First-principles data

* 4H-SiC, complex of an interstitial O atom and an interstitial N atom (O(i)–N(i)), 4H polytype, charge state +2, S = 1/2, approximately Cs symmetry: HSE06 total spin population on the C atoms 0.43 electrons, total spin population on the N atoms 0.35 electrons, total spin population on the O atoms 0.01 electrons, total spin population on the Si atoms 0.20 electrons